Computed values

## CsRb3Se6 (Cm)
rSCAN results
remark: doubtful: it includes the strain energy of another functional's geometry
energy of mixing ΔE$_{mix}$ (reference states: Rb$_{2}$Se$_{3}$ and Cs$_{2}$Se$_{3}$, both in space group Cmc21): -1.114 meV/atom